DFT results

r2SCAN run on EuRhH₃ (No. 221) finished: calculated density = 8.29 g/cm³, energy relative to competing phases = -13 meV per atom, E_coh = 3.56 eV atom⁻¹, density of states at the Fermi level = 0.72 per eV per atom
r2SCAN run on Li₂Fe₄GeAs₃ (No. 99) finished: calculated density = 4.71 g/cm³, energy relative to competing phases = 174 meV per atom, E_coh = 3.59 eV atom⁻¹, density of states at the Fermi level = 0.36 per eV per atom
r²SCAN+U run on NiVF7 (P-1) finished: calculated density = 3.70 g/cm³
PBE run on ScZrRu₂Ge₂ (No. 189) finished: calculated density = 8.07 g/cm³, E_coh = 6.00 eV atom⁻¹, density of states at the Fermi level = 0.44 per eV per atom